First-principles data

C6H6AgBF4N4 in Pc / r2SCAN+rVV10 / DOS effective mass m_d* of the conduction band: 7.0 m_e / N_c at room temperature: 4.6e+20 per cm³ / gap to the next-higher conduction band: 0.00 eV / hole effective mass: 2.3 m_e / valence-band density-of-states effective mass: 3.4 m_e / 300 K effective density of valence-band states N_V: 1.6e+20 per cm³
tetragonal MgCoRuP2 in I-4m2, no. 119 / r2SCAN / DOS at the Fermi level: 0.30 per eV per atom
monoclinic C13H9CoNO5 in C2/c, no. 15 / r2SCAN+rVV10 / mean Bader atomic volume of nitrogen: 9.3 Å^3 / mean Bader atomic volume of hydrogen: 6.4 Å^3 / mean Bader atomic volume of cobalt: 8.8 Å^3 / mean Bader atomic volume of carbon: 10.3 Å^3 / mean Bader atomic volume of oxygen: 14.2 Å^3
hexagonal Sr2PtAuP2 in P-6m2, no. 187 / r2SCAN / minimum Au–P interatomic distance: 2.43 Å / minimum Pt–P interatomic distance: 2.43 Å / minimum Sr–Pt interatomic distance: 3.23 Å
MnSc3S6 in R3 / r2SCAN / occupation n_3d per Mn atom: 5.2 / normalized first moment of the occupied Mn 3d projected density of states about E_F: -3.36 eV / occupation n_3d per Sc atom: 1.6 / occupation n_3p per S atom: 4.8 / normalized first moment of the occupied S 3p projected density of states about E_F: -2.71 eV
trigonal K3Mn2GeCl9 in P-3m1, no. 164 / r2SCAN+U+rVV10 / maximum spin moment within an atomic sphere: 4.43 Bohr magnetons
triclinic PbVF7 in P-1, no. 2 / HSE06 / computed band gap: 3.13 eV
monoclinic Na4GaCl5 in C2/m, no. 12 / r2SCAN / mean Bader atomic volume of sodium: 9.3 Å^3 / mean Bader atomic volume of gallium: 22.7 Å^3 / mean Bader atomic volume of chlorine: 34.5 Å^3
monoclinic Cs2Er2PaS6 in C2/m, no. 12 / r2SCAN+rVV10 / electron effective mass: 1.20 m_e
InICl2 in P-1 / r2SCAN+rVV10 shifted to the HSE06 gap / 589 nm refractive index for polarization 35° off the c-axis: 1.95 / index of refraction at 21° to the b-axis for a wavelength of 589 nm: 2.09 / 589 nm refractive index for polarization 56° off the c-axis: 2.15
BaY2Mg3 in P4/mmm / r2SCAN / worst-axis resistivity scaling figure of merit ρ_0 × λ: 31.1 ×10⁻¹⁶ Ω m²
monoclinic K2TeS4 in C2/m, no. 12 / r2SCAN+rVV10 / principal component of the electric field gradient at the sulfur site: 23.0 ×10²¹ V/m² / asymmetry parameter of the electric field gradient at S: 0.67 / magnitude of C_Q(S): 38.6 MHz / highest S NQR frequency: 20.7 MHz
tetragonal Ca3Cu2V3O12 in I4_1/acd, no. 142 / r2SCAN+U / minimum V–O interatomic distance: 1.71 Å / minimum Cu–O interatomic distance: 2.06 Å / minimum Ca–O interatomic distance: 2.40 Å
monoclinic CeYBr6 in C2/m, no. 12 / r2SCAN+rVV10 / net magnetization: 0.12 μB per atom
orthorhombic La3B2N4 in Immm, no. 71 / r2SCAN / intensity reflection coefficient at 450 nm: 23 % / intensity reflection coefficient at 550 nm: 22 % / intensity reflection coefficient at 633 nm: 20 % / intensity reflection coefficient at 650 nm: 20 %
monoclinic Tl2InTaCl8 in P2/m, no. 10 / r2SCAN+rVV10 shifted to the HSE06 gap / direct optical absorption onset E_onset at 10 μm⁻¹: 1.47 eV / photovoltaic efficiency limit of a 0.5 μm film from direct optical transitions: 32.8 %